compound & space group & theory & VRH shear modulus G [GPa] & Young's modulus (Voigt–Reuss–Hill average) [GPa] \\
\hline
Cs3RbF4 & Cmmm & PET-MAD-S 1.6 (machine-learned potential) & 12.61 & 32.44 \\